Computed values

free-standing (110) thin film of cubic zinc blende ZnO (space group F-43m), 10 cation layers thick, indexed using lattice parameters 4.5, 4.5 and 4.5 Å, 2×2 simulation cell, 6 H2O per 58 Å² added to each of the two surfaces; r²SCAN+rVV10 (remark: not checked against measurements); mean H2O–cation bond distance for surface H2O with 1 cation neighbour: 2.36 Å; average Bader charge on surface H2O species coordinated to 1 metal atom: -0.02 e